Calculated properties

- bulk solid HfF4 (C2/c), etch reaction HfF4(s) + 4 HCl(g) → HfCl4(g) + 4 HF(g): HSE06-D3(BJ)//r²SCAN+rVV10 (remark: only r2SCAN+rVV10 has a lab check's verdict) overall reaction energy per atom removed 2.87 eV
- bulk solid AlF3 (R-3c), etch reaction AlF3(s) + C2H6(g) → AlF2(C2H5)(g) + HF(g): HSE06-D3(BJ)//r²SCAN+rVV10 (remark: only r2SCAN+rVV10 has a lab check's verdict) overall reaction energy per atom removed 4.87 eV
- glassy AlOF, reaction Al* + 3 F* + 2 Hhfac(g) → Al vacancy + AlF(hfac)2(g) + 2 HF(g) at a top Al atom (originally bonded to 4 F and 2 O), restructured surface, 1.39 nm² supercell: ωB97M-V//r²SCAN+rVV10 (remark: r2SCAN+rVV10 missed its lab check on which materials etch; one site of one small amorphous model) overall reaction energy per atom removed 4.32 eV
- bulk solid NiF2 (P42/mnm), etch reaction NiF2(s) + Hhfac(g) → NiF(hfac)(g) + HF(g): HSE06-D3(BJ)//r²SCAN+rVV10 (remark: only r2SCAN+rVV10 has a lab check's verdict) overall reaction energy per atom removed 2.45 eV
- a-Al2O3 with an areal fluorine density of 7.2×10¹⁴ cm⁻², reaction Al* + 3 F* + 2 Si(CH3)3(OCH3)(g) → Al vacancy + AlF(OCH3)2(g) + 2 SiF(CH3)3(g) at a top Al atom (originally bonded to 2 O and 2 F), simulation cell with a 1.11 nm² cross-section parallel to the surface: ωB97M-V//r²SCAN+rVV10 (remark: r2SCAN+rVV10 missed its lab check on which materials etch; one patch of a glass that a learned potential made; the surface is metastable, as it has a lower form) overall reaction energy per atom removed 3.09 eV
- bulk Cu (Fm-3m), etch reaction Cu(s) + HCl(g) + pyridine(g) → CuCl(py)(g) + 0.5 H2(g) (py = pyridine): RPBE//r²SCAN+rVV10 (remark: only r2SCAN+rVV10 has a lab check's verdict) overall reaction energy per atom removed -0.18 eV
- InF3(01-12) slab, reaction In* + 3 F* + CH3OH(g) → In vacancy + InF2(OCH3)(g) + HF(g) at a top In atom (originally bonded to 6 F), simulation cell with a 1.17 nm² cross-section parallel to the surface: r²SCAN+rVV10 (remark: this method missed its lab check on which materials etch) overall reaction energy per atom removed 5.37 eV
- Y2O3(111) (bixbyite, Ia-3, fluorinated surface, 3.1 F/nm²), reaction Y* + 3 F* + 2 CH4(g) → Y vacancy + YF(CH3)2(g) + 2 HF(g) at a top Y atom (originally bonded to 3 O and 3 F), simulation cell with a 1.94 nm² cross-section parallel to the surface: rev-vdW-DF2//r²SCAN+rVV10 (remark: r2SCAN+rVV10 missed its lab check on which materials etch) overall reaction energy per atom removed 13.24 eV
- β-ZrF4(-111) surface, reaction Zr* + 4 F* + 2 C2H6(g) → Zr vacancy + ZrF2(C2H5)2(g) + 2 HF(g) at a top Zr atom (originally bonded to 6 F), simulation cell with a 1.80 nm² cross-section parallel to the surface: r²SCAN+rVV10 (remark: this method missed its lab check on which materials etch) overall reaction energy per atom removed 7.72 eV
- bulk solid LaF3 (P-3c1), etch reaction LaF3(s) + 3 HBr(g) → LaBr3(g) + 3 HF(g): rev-vdW-DF2//r²SCAN+rVV10 (remark: only r2SCAN+rVV10 has a lab check's verdict) overall reaction energy per atom removed 4.16 eV
- bulk solid HfF4 (C2/c), etch reaction HfF4(s) + HI(g) → HfF3I(g) + HF(g): RPBE//r²SCAN+rVV10 (remark: only r2SCAN+rVV10 has a lab check's verdict) overall reaction energy per atom removed 0.83 eV
- fluorinated (-111) facet of m-ZrO2 carrying 18.0 F per square nanometre, reaction Zr* + 4 F* + 2 HBr(g) → Zr vacancy + ZrF2Br2(g) + 2 HF(g) at a top Zr atom (originally bonded to already come out onto the surface, 6.4 Å from its site, and has 6 F), restructured surface, 1.33 nm² supercell: ωB97M-V//r²SCAN+rVV10 (remark: r2SCAN+rVV10 missed its lab check on which materials etch; the surface has many rebuilt forms, and lower ones may exist; the surface is metastable, as it has a lower form) overall reaction energy per atom removed 2.96 eV
- CuCl2(001), reaction Cu* + 2 Cl* + Hacac(g) → Cu vacancy + CuCl(acac)(g) + HCl(g) at a top Cu atom (originally bonded to 4 Cl), 1.67 nm² cell: r²SCAN+rVV10 (remark: this method missed its lab check on which materials etch; a lower magnetic state may exist) overall reaction energy per atom removed 3.09 eV
- ScF3(100) at its fivefold site, reaction Sc* + 3 F* + HBr(g) → Sc vacancy + ScF2Br(g) + HF(g) at a top Sc atom (originally bonded to 5 F), simulation cell with a 1.62 nm² cross-section parallel to the surface: ωB97M-V//r²SCAN+rVV10 (remark: r2SCAN+rVV10 missed its lab check on which materials etch; the vacancy's form may be peculiar to r2SCAN+rVV10) overall reaction energy per atom removed 5.52 eV
- bare MgO(100), reaction Mg* + 2 CH3COOH(g) → Mg vacancy holding 2 H + Mg(CH3COO)2(g) at a top Mg atom (originally bonded to 5 O), 1.41 nm² cell: rev-vdW-DF2//r²SCAN+rVV10 (remark: r2SCAN+rVV10 missed its lab check on which materials etch) overall reaction energy per atom removed 0.55 eV
- surface-fluorinated wurtzite ZnO(10-10), θ(F) = 11.9 nm⁻², reaction Zn* + 2 F* + Hdmae(g) → Zn vacancy + ZnF(dmae)(g) + HF(g) (dmae = 2-dimethylaminoethoxide) at a top Zn atom (originally bonded to 4 F and 1 O), simulation cell with a 1.34 nm² cross-section parallel to the surface: r²SCAN+rVV10 (remark: this method missed its lab check on which materials etch; the surface is metastable, as it has a lower form) overall reaction energy per atom removed 2.41 eV